DFT results

crystal & symmetry & functional & remark & calculated band gap E$_g$ [eV] \\
\hline
AgRb$_3$Cs$_4$F$_8$ & C2/m & HSE06 & - & 5.1 \\
Bi$_2$SnMg & I$\bar{4}$2d & r2SCAN+rVV10 & - & 0.0 \\
SnSi$_{23}$ & Pm$\bar{3}$n & r²SCAN & - & 0.0 \\
CuBaNaF$_6$ & P312 & HSE06 & - & 4.3 \\
Cs2LiInF6 & Fm-3m & r²SCAN & - & 6.4 \\
Zr$_2$Hf$_3$As$_2$ & C2/m & r²SCAN & - & 0.0 \\
HoHSe & P$\bar{6}$m2 & HSE06 & 4f levels left out & 2.2 \\
InTiVCl6 & C2/c & HSE06 & - & 2.1 \\